With optB88-vdW//rev-vdW-DF2, we obtain for SiCl₄ on CO-precovered (5.7 nm⁻²) Ni-terminated δ-Ni₂Si(100), b<a<c (1.05 nm² cell) (remark: the same calculation in rev-vdW-DF2 missed its lab check on clean surfaces; it binds differently on the clean surface) a change in adsorption energy relative to the clean surface (positive = weaker binding) of 0.29 eV.
With optB88-vdW//rev-vdW-DF2, we obtain for Ru(CO)₅ on O-precovered Ru(0001) (10.1 O/nm²) (1.59 nm² cell) (remark: the same calculation in rev-vdW-DF2 missed its lab check on clean surfaces; an adsorbed state may be short-lived; a ligand is bound by another atom than usual; it may split as it lands) a change in adsorption energy relative to the clean surface (positive = weaker binding) of 2.15 eV.
Calculations on NO* on Mo(110) at an acac precoverage of 2.3 nm⁻² (1.75 nm² cell, acac: acetylacetonate) with RPBE//rev-vdW-DF2 (remark: the same calculation in rev-vdW-DF2 missed its lab check on clean surfaces; the layer has a lower arrangement that the search missed; the clean surface's cell may differ in width) yield a change in adsorption energy relative to the clean surface (positive = weaker binding) of 0.40 eV.
Calculations on O₂ on Rh(111) with 3.0 preadsorbed PF₃ per nm² (1.01 nm² cell) with r2SCAN+rVV10//rev-vdW-DF2 (remark: the same calculation in rev-vdW-DF2 missed its lab check on clean surfaces; an adsorbed state may be short-lived; the slab's lower magnetic state isn't used) yield a change in adsorption energy relative to the clean surface (positive = weaker binding) of -0.01 eV.
Calculations on SiH₃SiHSiH₃ adsorbed on a silicon-terminated NbSi₂(101̄2) slab precovered with 9.1 chlorine atoms per nm² (1.53 nm² cell) with r2SCAN+rVV10//rev-vdW-DF2 (remark: the same calculation in rev-vdW-DF2 missed its lab check on clean surfaces; the surface itself rearranges; the layer rearranges into a higher form than its reference, and a lower one may exist; an adsorbed state may be short-lived; the layer has a lower arrangement that the search missed; the search may have missed a lower arrangement of the layer; may include a further rebuilding of the surface) yield a change in adsorption energy relative to the clean surface (positive = weaker binding) of 1.89 eV.
Calculations on HCOO(ad) on an Ir(211) slab preloaded with 1.6 C5H4Et groups per nm² (1.82 nm² cell) with rev-vdW-DF2 (remark: this method missed its lab check on clean surfaces; the clean surface's cell may differ in width) yield a change in adsorption energy relative to the clean surface (positive = weaker binding) of 0.02 eV.
Calculations on SiHCl3 adsorbed on Si-terminated MnP-type RhSi(011) (axes b < a < c) precovered with 7.6 Cl per nm² (1.58 nm² cell) with RPBE//rev-vdW-DF2 (remark: the same calculation in rev-vdW-DF2 missed its lab check on clean surfaces; it binds differently on the clean surface) yield a change in adsorption energy relative to the clean surface (positive = weaker binding) of -0.05 eV.
Calculations on WOF₄* on Si-terminated tetragonal WSi₂(112) with F* preadsorbed at 14.5 nm⁻² (1.24 nm² cell) with rev-vdW-DF2 (remark: this method missed its lab check on clean surfaces; the surface itself rearranges; the layer has a lower arrangement that the search missed; may include a further rebuilding of the surface; it binds differently on the clean surface) yield a change in adsorption energy relative to the clean surface (positive = weaker binding) of 0.05 eV.